Al3GaSb2As2 (space group Cmm2), +2.4% equibiaxial strain in (001); PBEsol; lattice constant a: 8.564 Å; lattice constant b: 8.565 Å; lattice constant c: 5.780 Å; density: 4.261 g/cm³; mean distance to the nearest neighbour: 2.550 Å; shortest distance from Sb to its first shell of neighbours: 2.634 Å